First-principles data

ordered K₀.₅Na₀.₅Mg₀.₇₅Zn₀.₂₅P (Fmm2, no. 42) | HSE06 | bulk modulus: 32 GPa